Computed values

| Formula | Space group | Method | Cell volume per atom [Å³/atom] |
|---|---|---|---|
| WGeC2 | P3m1 | DFT (PBE) | 12.7 |
| ordered PtGe0.5Si0.5 | P21/m, #11 | DFT (PBEsol) | 15.6 |